Computed values

Task: estimate the PBEsol+DMFT result for cubic Nb₆GaSn (Pm3̄, no. 200).
Answer: largest screened d-shell local moment in the paramagnetic phase 0.178 μ_B, maximum equal-time d-shell moment 1.741 μ_B and quasiparticle mass enhancement factor m*/m_b 1.137